DFT results

CeScCdH7 (C2/m) by r2SCAN+rVV10 -> volume 9.9 Å³ per atom
Be3(BO3)(CO3)(OH) (P21) by HSE06 hybrid DFT -> volume 10.9 Å³ per atom
BiAuO(SO4) (P21/c) by r2SCAN+rVV10 -> enthalpy of formation -1.20 eV/atom
Cs2Rb6AuTl6In5 (R-3) by r2SCAN+rVV10 -> calculated VBM–CBM gap 0.65 eV